the aqueous equilibrium [La(C6H4O2)(H2O)7]⁺ ⇌ [La(C6H4O2)(OH)(H2O)4] + 2 H2O + H⁺, ligand, in any protonation state: catecholate
functional: ωB97M-V/SMD//B3LYP-D4 with no outer waters and a literature proton hydration energy
remark: this method missed its lab check; the method's mean absolute error on like measurements is 4.1 log units
pK_a at 25 °C: 11.7
ΔG° of reaction at 25 °C: 67.0 kJ/mol

the reactant complex of the gas-phase protolysis Sc(OH)Br2 + H2O → Sc(OH)2Br + HBr, singlet
functional: r²SCAN-D4//ωB97X-D3(BJ)
remark: not checked against measurements
enthalpy relative to the separated reactants at 298 K: -113.2 kJ/mol

MgZn3Se4 [P-43m], As on Mg's site, an ordered alloy, in the growth that favours it most, with chemical potentials relative to the elements of -0.01 eV for As and -2.72 eV for Mg
functional: r²SCAN with HSE06 band edges
remark: not checked against measurements
energy of formation for net charge +2 with the electron chemical potential at the VBM: -0.34 eV
energy of formation for net charge +1 with the electron chemical potential at the VBM: -0.01 eV
energy of formation for net charge 0 with the electron chemical potential at the VBM: 1.89 eV
energy of formation for net charge -1 with the electron chemical potential at the VBM: 4.15 eV
energy of formation for net charge -2 with the electron chemical potential at the VBM: 7.14 eV
energy of formation for net charge -3 with the electron chemical potential at the VBM: 10.32 eV

orthorhombic MoN [Pnma], Zn solute, element-rich limits at μ_i = μ_i(pure element) or where a vacancy formation energy reaches zero, other compounds neglected
functional: DFT-r2SCAN
remark: this method missed its lab check; the perfect host can distort, which makes this less sure; this route is in doubt
Mo-rich equilibrium activation enthalpy of diffusion via V_Mo, with its most stable site as the zero of energy: 3.50 eV
activation energy for Mo-vacancy-mediated diffusion at equilibrium under N-rich conditions, referenced to the most stable site: 2.47 eV

amorphous Ga2O3, Ga atom (bonded to 4 O; to 5 O without the defect; 2.10 Å from the defect) at an O vacancy (charge +2; the missing O was bonded to 3 Ga; nearest metals Ga at 1.6 Å, Ga at 2.0 Å, Ga at 2.1 Å, Ga at 3.6 Å and Ga at 3.6 Å)
functional: LAK on r²SCAN geometries
remark: such values missed their lab check; a learned potential made the glass; includes a lasting rearrangement of the glass
⁷¹Ga NMR quadrupolar coupling parameter C_Q: 13.2 MHz

uncovered (110) face of molybdenum, loss peak (mostly the C-H stretch of CH3 bonded to C; the higher in wavenumber of 2 such) in the infrared difference spectrum (after less before, reacting groups only, field normal to the surface, 20 cm-1 line width) of the step Et* + H* → C2H6 (earlier: C2H6 dissociates at a bond to H), A_cell = 1.1 nm²
functional: r²SCAN+rVV10
remark: not checked against measurements; the product may have lower forms
decrease in IR intensity per cell (single-line equivalent, matched by peak height): 6.6 km/mol

cubic OsAl [Pm-3m], suspended (110)-oriented film, 0.42 nm in thickness,, number of atomic layers N = 2
functional: RPBE on rescaled r²SCAN geometries
density of states at the Fermi level: 1.16 states/(eV atom)

a-In-Ga-O (cation ratio In:Ga = 2:1), In atom (bonded to 6 O; 2.82 Å from the defect) at interstitial H (charge -1; as H on metal; nearest metals In at 1.7 Å, Ga at 2.6 Å, In at 2.8 Å, In at 3.0 Å and In at 3.4 Å)
functional: DFT-r2SCAN
remark: not checked against measurements; a learned potential made the glass; usually not the lowest form at this charge; includes a lasting rearrangement of the glass; without the cell's charged background, about 0.2 eV higher per unit of positive charge; with the core hole its sign may differ
initial-state contribution to the In 1s binding energy shift from the average over In atoms in the defect-free film: -0.17 eV
In 1s binding energy shift without final-state effects, relative to the same atom in the absence of the defect: 0.03 eV

GaN, Sc-for-Ga substitution adjacent to interstitial H, most stable geometry for each charge state
functional: DFT-r2SCAN
remark: not checked against measurements
lowest eigenvalue of the elastic dipole tensor in charge state +1, with the Fermi level at the VBM (positive for lattice expansion): 7.5 eV
intermediate principal value of the elastic dipole tensor (positive = expansive) for charge state +1, Fermi level at the VBM: 11.3 eV
highest principal component of the elastic dipole tensor, P_max (charge state +1, Fermi level at the valence band maximum, positive for expansion of the host): 13.7 eV

HfZrO4 [Pc], La-for-Zr substitution adjacent to an O vacancy, polar orthorhombic phase, Hf and Zr in alternate (001) planes, charge 0, spin 1/2, on the O site with 1 Hf and 2 Zr at a mean 2.11 Å, about C1 symmetry, nucleus: Zr with 6 O at 2.02 to 2.24 Å, 3.58 Å from the atom with the most spin
functional: DFT-HSE06
C_Q(⁹¹Zr): -31.8 MHz
quadrupolar asymmetry parameter η_Q: 0.56
Voronoi spin population of the atom: 0.192 electrons
s-orbital spin population in the atom's PAW sphere: 0.015 electrons
p contribution to the site's PAW-sphere spin magnetisation: 0.006 electrons
d-orbital spin population in the atom's PAW sphere: 0.071 electrons

one additional O atom incorporated in an amorphous Mo36Si18N46 matrix, single cell, highest barrier point of the minimum-energy percolating path, neighbor list Si 1.77, Mo 2.04, 2.14, 2.37, 2.51, 2.61 Å, no zero-point correction
functional: DFT-r2SCAN
remark: not checked against measurements; a most stable site has a host atom moved to another place, and a lower one may have been missed; for H in metallic glasses such barriers are mostly above the measured ones; a learned potential made the glass
diffusion activation energy: 3.34 eV

galena (PbS), interstitial F
functional: DFT-HSE06
nearest-neighbor F-Pb distance (charge state -1): 2.49 Å

S diffusion in bulk Ru
functional: DFT-r2SCAN
remark: this method missed its lab check
energy of substitutional S above the most favourable S configuration there: 0.00 eV
excess energy of the S_Ru–V_Ru defect complex over the most favorable S state there: 1.75 eV
relative energy of the S interstitial or interstitialcy, referenced to the most stable S state there: 2.09 eV

sixth transition state in the aqueous cleavage of the Si-N bond of Si(NH2)2(OH)-NHSiH3 (a cluster model of silicon nitride) by H3PO4, 6 further explicit waters, etchant at 1 mol/L, associative path; at this point: Si-N breaks
functional: ωB97M-V/SMD//B3LYP-D4
Si(central)–N(leaving) Wiberg index: 0.06
IAO partial charge of the central Si: 1.82 e
leaving N atom charge (IAO): -1.02 e

oxygen-vacancy–hydrogen complex near the interface of an amorphous Al2O3 film on amorphous SiO2, 0.5 Å from interface 1 on the amorphous SiO2 side
functional: HISS
remark: one site in one model; the passivant doesn't stay bonded at the defect; includes a wider rearrangement of the stack; an unsure charge correction; its depth differs with its charge; the same calculation in HSE06 missed its lab check
+3/+1 trap level above the valence band edge of amorphous Al2O3: 2.62 eV

a shorted capacitor of polar (Pca21) HfO2 (111) between Re(0001) electrodes, 6 cation planes thick, hcp Re strained to fit the film, abrupt single-domain model, polarization counted from cubic fluorite
functional: r²SCAN+rVV10
remark: not checked against measurements
out-of-plane polarization ratio P_mid-film/P_bulk: 107 %

bare (100)-oriented germanium surface with asymmetric dimers in a primitive (2×2) pattern, adsorbed product of the step SiCl3* → SiCl2* + Cl* (earlier: Si2Cl6 dissociates at its bond to SiCl3; SiCl3 = trichlorosilyl), at a coverage of 0.78/nm²
functional: r²SCAN on r²SCAN+rVV10 geometries
remark: the product may have lower forms
vacuum-level shift upon adsorption (vs. the adsorbate-free surface): 0.49 eV

H_i near the HfO2/GaN(0001) interface, 3.9 Å on the HfO2 side of interface 1 (Ga-face GaN(0001)/a-HfO2), bonded to 1 O at charge +1 and 3 Hf at charge -1, E_F = VBM(GaN), reservoir: H2 molecules
functional: DFT-HSE06
remark: one site in one model; includes a wider rearrangement of the stack; not checked against measurements
defect formation energy E_f for q = +1: -4.62 eV

cubic In2O3, Sn-for-In substitution adjacent to an In vacancy, at In sites with 6 O neighbors (average 2.18 Å) and 6 O neighbors (average 2.19 Å), spin moment 2 μB in the +2 charge state and 1 μB in the +1 charge state
functional: DFT-HSE06
remark: the host also self-traps holes; such energies were too low in their lab check
vertical optical transition energy for hole ionization at q = +2: 1.68 eV

short-circuited metal-insulator-metal stack (metal: W(110), insulator: wurtzite Al0.67Sc0.33N(0001)), 8 cation planes thick, ordered alloy with zigzag chains of the rarer cation, bcc W strained to fit the film, abrupt single-domain model, polarized from bottom to top, with one N moved from the film's outermost layer into the electrode at the top interface, one per 83 Å², neutral cell
functional: RPBE on r²SCAN+rVV10 geometries
remark: not checked against measurements
energy to remove that N from the film and insert it into the electrode: 2.27 eV

tungsten substituting for aluminum at the coincidence interface of NiAl(110) with body-centered cubic tantalum (110), A = 0.70 nm² per solute, coincidence lattice of 2:3 surface meshes, azimuthal rotation 0°, Ta strained by 0.1% and 0.1%
functional: DFT-r2SCAN
remark: this method missed its lab check; an idealized interface, with no sites tried inside the Ta; the conductor would break within itself first
Rice-Wang change in work of separation per solute atom, solute on the Ta fracture surface (negative if embrittling): 2.55 eV
change in ideal work of separation per area, solute remaining on the Ta surface: 0.59 J/m2

amorphous InGaZnO4 with a low mass density of 5.24 g cm⁻³, O atom (neighbours Zn at 1.89 Å (which has 4 O), Zn at 1.99 Å (4 O), In at 2.08 Å (5 O)), no defects, quench #6, broadening = 1 eV, energy calibrated to expt. ZnO peak
functional: r²SCAN with half a core hole
remark: such values missed their lab check; a learned potential made the glass
leading-edge position of the O K-edge XAS at σ_abs = 0.25 Mb: 531.10 eV
absorption-weighted mean photon energy ⟨E⟩ at the O K edge from 528 to 548 eV: 538.66 eV
X-ray absorption peak energy E_p (O K edge, 1st of 3 peaks): 534.4 eV
O K-edge photoabsorption peak location (no. 2 of 3): 535.9 eV
O K-edge photoabsorption peak location (no. 3 of 3): 540.9 eV

a free-standing (001) film of 6 cation layers cut from polar orthorhombic (Pca21) HfO2, polar axis c, with 4 H2O taken up on each face per 26 Å² cell, faces named by its polarization as cut
functional: r²SCAN+rVV10
remark: not checked against measurements; the film left that phase as it relaxed, and what it became depends on the search
magnitude of the excess shear stress per face along the 5.01 Å cell edge: 0.21 N/m

Hf0.5Zr0.5O2:Sr,W (3.12 and 3.12 cat%, respectively) in the monoclinic P21/c phase, zero external stress, random alloy modelled by one Hf15Zr15SrWO64 SQS
functional: DFT-PBEsol
remark: not checked against measurements
orientationally averaged ε_∞: 5.20